Simulation summary

| compound | symmetry | system | functional | remark | result |
|---|---|---|---|---|---|
| aqueous Si–N hydrolysis (cluster: Si(CH2SiH3)(OH)2-NHSiH3, model for: SiCN, reagent: H2O, assisting species: NH3) | - | 3 further explicit waters, etchant at 1 mol/L, associative path | LC-ωPBE-D3(BJ)/SMD//B3LYP-D4 | this method missed its lab check; in ωB97M-V/SMD it lies below a neighboring minimum, so is no barrier from that side | relative Gibbs energy of TS3 (Si-N scission, 25 °C, separated reactants = 0) 36.4 kJ/mol |
| HfZrO4 | Pc | La replacing Hf adjacent to H at an interstitial site (La_Hf–H_i), polar orthorhombic phase, Hf and Zr in alternate (001) planes, charge -1, spin 1/2, about C1 symmetry, nucleus: Zr with 7 O at 2.03 to 2.30 Å, 3.53 Å from the atom with the most spin | r2SCAN on HSE06 geometries | hardly checked against measurements for such a metal; this charge is never the stable one; much of the isotropic part may be the PAW potential's error; the isotropic part is numerically unsure by about 3 MHz; the orbital term is left out, and may be large; the isotropic part lacks core polarization; in a test radical the isotropic part was over 25% off the all-electron value | isotropic component of the ⁹¹Zr hyperfine tensor -9.71 MHz |
| *RhCl(PF3) → *Rh(PF3) + *Cl over Rh(100) | - | - | harmonic transition-state theory on optB88-vdW//rev-vdW-DF2 | the same calculation in rev-vdW-DF2 missed its lab check on barriers; a ligand is bound by another atom than usual | log₁₀(k_−1/s⁻¹), reverse step, per site with θ = 1 for each reacting adsorbate, T = 300 °C 10.3 |
| amorphous oxide with a metal composition of In:Ga:Zn = 2:1:1 | - | O atom (bonded to 2 In and 1 Ga; 2.81 Å from the defect) at an O vacancy holding one H (charge -1; as H on metal; the missing O was bonded to 3 In and 1 Zn; nearest metals Zn at 1.7 Å, In at 1.9 Å, In at 2.0 Å, In at 2.4 Å and Ga at 3.7 Å) | r²SCAN | not checked against measurements; a learned potential made the glass; it may ionize in a larger cell; metals trap two of the electrons, and in HSE06 such forms are almost never as stable as charge +1; without the cell's charged background, about 0.2 eV higher per unit of positive charge; with the core hole its sign may differ | O 1s XPS binding energy shift (initial-state approximation) referenced to the mean of all O sites in the defect-free film -0.15 eV; initial-state O 1s core-level shift (CLS) from the same atom's binding energy in the pristine structure 0.03 eV |
| nitrided SiO2 on the polar faces of 4H-SiC | - | interstitial H (charge -1; 1.5 Å into the amorphous SiO2 from the interface at the Si face (0001) of 4H-SiC; nearest its centre are H at 0.0 Å, C at 1.1 Å and H at 1.7 Å) in a stack | PBEsol on HSE06 geometries | atoms' shifts narrowly missed their lab check; one small model of the interface; includes a wider rearrangement of the stack; atoms move off their sites | change in initial-state C 1s binding energy caused by the defect at one atom 3.9 Å from its centre -0.37 eV; change in initial-state O 1s binding energy caused by the defect at one atom 3.9 Å from its centre -0.45 eV |
| PbZrO3 | Pbam | Mo on Zr's site | HSE | less sure for a partly filled d or f shell; a charge may not be stable; the host's gap is unsure | (+/0) CTL above the VBM 2.44 eV; (+/0) CTL below the CBM 1.49 eV; (0/-) CTL above the VBM 2.62 eV; (0/-) CTL below the CBM 1.31 eV; (-/3-) CTL above the VBM 3.72 eV; (-/3-) CTL below the CBM 0.21 eV |
| TiF4_ads + Si_ads → TiF3_ads + SiF_ads on (Si,Ti)-terminated Ti5Si3(0001) | - | - | optB88-vdW//rev-vdW-DF2 | the same calculation in rev-vdW-DF2 missed its lab check; the program warned about an electronic state; a lower path, on which other bonds change too, may exist | reaction barrier referenced to the separately adsorbed reactants 1.43 eV |
| Gd/F co-substituted tetragonal HfO2 of space group P42/nmc, with Gd on 12.5% of cation sites and F on 6.25% of anion sites | - | stress-free, one quasi-random Hf28Gd4O60F4 cell | GGA-PBEsol | not checked against measurements; the tetragonal cell is distorted, and is tetragonal only on average | ε_∞ (mean) 4.94 |
| Ru(0001), with a quarter layer of O in hcp hollows (2×2) | - | C atom (bonded to 2 H, N and C) of intact adsorbed HNEtMe, coverage 0.99 per nm² | r2SCAN ΔSCF on r2SCAN+rVV10 geometries | its lab check passed, but had no case like this | binding energy of the C 1s photoemission line (zero at the Fermi level, calibrated using one measured line) 285.41 eV |
| Zn4SeS3 | P-43m | Ag replacing Zn (Ag_Zn), an ordered alloy | DD-RSH-CAM | a charge may not be stable; a lower state may be missing; this method missed its lab check on levels | ZPL energy for electron capture by the 0 charge state 2.76 eV; d_FC (electron capture, initial charge state 0) 0.28 eV; mean phonon energy of the q → q − 1 electron-capture transition with q = 0 31 meV; lower-bound Huang-Rhys factor for capture of an electron by the defect with charge 0 9.2; classical electron capture barrier ΔE_b (initial charge 0) 5.39 eV; free-to-bound emission peak (radiative electron capture, initial q = 0) 2.47 eV |
| MgZn7Se8 | F-43m | Ba replacing Mg (Ba_Mg), an ordered alloy | DD-RSH-CAM | - | lowest stable charge state 0.00 e |
| gas-phase dissociation YPhCl2⁺ (rearranged) → YCl2⁺ + Ph | - | - | ωB97M-V//ωB97X-D3(BJ) | not checked against measurements | fragmentation energy at 0 K 2.30 eV |
| LiF | Fm-3m | in shear on (110) along [1-10], other stresses relaxed | r²SCAN | - | shear-induced dilatation at 1.4% shear strain 0.0 %; shear-induced dilatation at 3.5% shear strain 0.1 %; shear-induced dilatation at 7% shear strain 0.7 %; shear-induced dilatation at 10.5% shear strain 1.6 % |
| amorphous In-Ga oxide (In:Ga = 1:2) | - | O atom (neighbours Ga at 1.89 Å (which has 5 O), In at 2.11 Å (5 O), In at 2.14 Å (5 O), In at 2.36 Å (6 O)), defect-free, quenched sample 4 | LAK ΔSCF on r2SCAN geometries | not checked against measurements; a learned potential made the glass | O 1s chemical shift in binding energy, referenced to the average of all O sites in the defect-free film -0.14 eV |
| baddeleyite-type HfO2 | - | Si replacing Hf adjacent to Si replacing Hf (Si_Hf–Si_Hf), in its lowest form at each charge | r²SCAN | not checked against measurements | V_rel (q = -2, E_F = VBM) 7.5 Å^3; relaxation volume of the defect with charge -2, electron chemical potential at the CBM 5.8 Å^3; linear strain dependence of the formation energy under in-plane biaxial tension on (001), defect charge -2, Fermi level pinned at the valence band edge 24 meV/%; dE_f/dε (uniaxial stress ∥ [100], tensile ε > 0, q = -2, E_F = E_VBM) -119 meV/% |
| the reaction Co(acac)3* → Co(CH3C(O)CHC(CH2)O)(acac)2* + H* on Co(0001) | - | acac: acetylacetonate | r2SCAN+rVV10//rev-vdW-DF2 | this method puts whole depositions too far uphill; its magnetic state may differ from rev-vdW-DF2's | ΔE_rxn (species adsorbed separately) -0.44 eV |
| Ta(CH3)3Cl2(ads) → Ta(CH2)(CH3)2Cl2(ads) + H(ads) on Si-terminated TaSi2(10-12), N(CH3)2-precovered at 3.9 nm⁻² | - | 1.53 nm² cell | rev-vdW-DF2 | this method missed its lab check on clean surfaces' barriers; the surface itself rearranges; the layer rearranges into a higher form than its reference, and a lower one may exist; getting through the layer probably has a higher barrier | forward activation barrier from the adsorbed reactant 1.68 eV; energy of the activated complex relative to the reactant in the gas phase 1.20 eV |
| decomposition of adsorbed CHOH to adsorbed CH and adsorbed OH on the Ir(100) surface | - | - | harmonic transition-state theory on RPBE//rev-vdW-DF2 | - | decadic logarithm of the forward rate coefficient in s⁻¹ at 200 °C 5.9; decadic logarithm of the forward rate coefficient in s⁻¹ at 300 °C 7.0; decadic logarithm of the forward rate coefficient in s⁻¹ at 400 °C 7.8; log₁₀(k_−1/s⁻¹), reverse step, per site with θ = 1 for each reacting adsorbate, T = 300 °C 0.8 |
| chlorine substituted on a Si site at the CSL interface between C54-type TiSi2(001) and N-terminated wurtzite AlN(000-1) | - | one solute atom per 0.79 nm², matched at 4:9 surface cells, rotated by 0.1°, AlN strained by 2.5% and 1.9%, with a the shortest axis and c the longest | RPBE | the same calculation in r2SCAN missed its lab check; an idealized interface, with no sites tried inside the AlN; may depend strongly on the coverage; the conductor would break within itself first; the fracture surfaces are metastable; includes a transfer of charge that parted faces wouldn't have | Rice-Wang embrittlement energy per solute atom, signed negative for embrittlers and positive for cohesion enhancers, solute ending up on the AlN fracture surface -0.36 eV |
| amorphous In-Zn-O with In:Zn = 5:1 | - | O atom (bonded to 4 In; 3.48 Å from the defect) at interstitial H (charge +1; as a hydroxyl; nearest metals In at 2.6 Å, In at 2.7 Å, In at 2.8 Å, In at 2.9 Å and In at 3.0 Å) | r²SCAN | not checked against measurements; a learned potential made the glass; without the cell's charged background, about 0.2 eV higher per unit of positive charge; with the core hole its sign may differ | O 1s XPS binding energy shift (initial-state approximation) referenced to the mean of all O sites in the defect-free film 0.42 eV; initial-state O 1s core-level shift (CLS) from the same atom's binding energy in the pristine structure 0.14 eV |
| bixbyite In2O3 | Ia-3 | Be on In's site, charge +1, spin 1, on the In site with 6 O at a mean 2.19 Å, about C1 symmetry, nucleus: In with 6 O at 2.14 to 2.32 Å, 2.24 Å from the atom with the most spin | HSE | a lower, rearranged state exists; the isotropic part lacks core polarization | smallest-magnitude principal value of the ¹¹⁵In hyperfine tensor -36.3 MHz; principal ¹¹⁵In hyperfine coupling constant of intermediate magnitude -37.2 MHz; principal ¹¹⁵In hyperfine coupling constant of largest magnitude -39.8 MHz |
| fluorine incorporated in place of oxygen in an amorphous oxide of In, Ga and Zn in the atomic ratio 5:1:3 | - | at an O site originally bonded to Zn at 1.91 Å, Zn at 1.98 Å, In at 2.16 Å, In at 2.23 Å | DD-PBE0 | a learned potential made the glass; not checked against measurements; one site in one model | Fermi level, counted upwards from the conduction band minimum, at which the ion takes two electrons and parts into a neutral O vacancy and a distant ion (charge +1) 0.32 eV |
| alpha-quartz SiO2 | - | S replacing O adjacent to Sn replacing Si (S_O–Sn_Si), charge +3, spin 1/2, about C1 symmetry, nucleus: O with 1 S at 1.55 Å and 1 Si at 1.74 Å, 1.55 Å from the atom with the most spin | HSE | - | a_iso(¹⁷O) -20.1 MHz; ¹⁷O anisotropic hfi parameter (A∥ − a)/2 -26.8 MHz; electric quadrupole interaction constant eQV_zz/h of O-17 -8.50 MHz; EFG asymmetry parameter η 0.23; Voronoi spin population of the atom 0.145 electrons; l = 0 projected spin population in the atom's PAW sphere 0.003 electrons |
| amorphous In-Ga-O with In:Ga = 2:1 | - | O atom (neighbours Ga at 1.84 Å (which has 4 O), In at 2.14 Å (6 O), In at 2.15 Å (5 O)), defect-free, quenched sample 3, 1 eV broadening, energy scale calibrated to ZnO's measured peak | r2SCAN with half a core hole | not checked against measurements; a learned potential made the glass | X-ray absorption cross-section σ at O K-edge peak 1 of 3 1.21 Mb; O K-edge XANES peak height (absolute cross section, 2nd of 3 peaks) 1.20 Mb; O K-edge XANES intensity at the top of peak 3 of 3 (as a cross section) 0.73 Mb |
| 4H-SiC | - | Ti replacing Si adjacent to a C vacancy (Ti_Si–V_C), in its lowest form at each charge | HSE | the spin is unsure; not checked against measurements | ΔE^f (q = 0, hydrostatic, ΔV/V_0 = -1.5%) 1 meV; ΔE^f (q = 0, hydrostatic, ΔV/V_0 = +1.5%) -11 meV; formation enthalpy change of the defect in charge state 0 with -2% equibiaxial strain in the (001) plane -221 meV; formation enthalpy change of the defect in charge state 0 with +2% equibiaxial strain in the (001) plane 72 meV; change in defect formation energy at -1% strain under uniaxial stress along [100] for charge state 0, most favorable orientation -114 meV; change in defect formation energy at +1% strain under uniaxial stress along [100] for charge state 0, most favorable orientation -13 meV |
| WSi2 | I4/mmm | W on Si's site paired with one Si vacancy | RPBE + transition-state theory with r2SCAN vibrations | the same calculation in r2SCAN missed its lab check on diffusion in compounds; a lower path may exist; uses lower magnetic states in which it wasn't relaxed | log10 of the defect diffusion coefficient along the c axis in cm²/s at 300 °C -28.8 |
| single Al adatom at an A-type step on Al(111) with W in every other edge site | - | - | transition-state theory on PBEsol | the same calculation in r2SCAN+rVV10 missed its lab check on barriers; the adatom is metastable, as it's lower once it enters or rearranges the surface; probably depends on the cell's size; the added element's arrangement is assumed; only a scale, as the barrier is under 3 kT | single-path rate of adatom descent at the step via atomic exchange at 25 °C 2.8e+12 s⁻¹; single-path rate of adatom descent at the step via atomic exchange at 100 °C 2.8e+12 s⁻¹; single-path rate of adatom descent at the step via atomic exchange at 250 °C 3e+12 s⁻¹; single-path rate of adatom descent at the step via atomic exchange at 400 °C 3e+12 s⁻¹ |
| amorphous In-Ga-Zn oxide (In:Ga:Zn = 4:1:1) | - | In atom (bonded to 6 O; 2.85 Å from the defect) at interstitial H (charge -1; as a hydroxyl; nearest metals Ga at 2.4 Å, In at 2.7 Å, In at 2.7 Å, In at 2.9 Å and In at 3.1 Å) | HSE06 on r2SCAN geometries | such values missed their lab check, which had only other elements; a learned potential made the glass; metals trap two of the electrons, and in HSE06 such forms are almost never as stable as charge +1; includes a lasting rearrangement of the glass | ¹¹⁵In quadrupole coupling C_Q (eQV_zz/h) -300 MHz |
| metathesis reaction Rh(CH2CHCH2)(CO)2 + SiCl(CH3)3 → RhCl(CO)2 + Si(CH2CHCH2)(CH3)3 in the gas phase | - | - | r2SCAN-D4//ωB97X-D3(BJ) | not checked against measurements | H(TS) − ΣH(isolated starting reactants) at 298 K for step 1 of 2 on the singlet path 99.0 kJ/mol |
| gas-phase abstraction by OH from Ir(N,N'-dimethylacetamidinate)(CO)2, giving Ir(CH3NC(CH3)NCH2)(CO)2 + H2O | - | Me-amd: N,N'-dimethylacetamidinate | ωB97X-D3(BJ) | - | length of the first reactant's carbon–hydrogen bond undergoing reaction 1.10 Å; C–H Mayer bond order in the first reactant (reacting bond) 0.95; first reactant's Hirshfeld charge on iridium 0.06 e; Hirshfeld charge of the reaction-site C atom in the first reactant -0.07 e |
| amorphous Ga-Zn-O with Ga:Zn = 2:1 | - | O atom (neighbours Ga at 1.83 Å (which has 3 O), Ga at 1.84 Å (4 O), Zn at 2.05 Å (4 O); 2.84 Å from the defect) at interstitial H (charge -1; as H on metal; nearest metals Ga at 1.6 Å, Zn at 2.1 Å, Zn at 2.8 Å, Ga at 2.9 Å and Zn at 3.5 Å) | HSE06 ΔSCF on r2SCAN geometries | not checked against measurements; a learned potential made the glass; usually not the lowest form at this charge; includes a lasting rearrangement of the glass; without the cell's charged background, about 0.2 eV higher per unit of positive charge | O 1s chemical shift in binding energy, referenced to the average of all O sites in the defect-free film -0.35 eV |
| gaseous MoMeCl5 | - | name: pentachloro(methyl)molybdenum | binary-encounter-Bethe (BEB) theory on G0W0 levels//ωB97X-D3(BJ) | not checked against measurements | electron-impact TICS at 100 eV 24.7 Å²; electron-impact TICS at 200 eV 19.1 Å²; electron-impact TICS at 500 eV 11.0 Å²; electron-impact TICS at 1000 eV 6.57 Å² |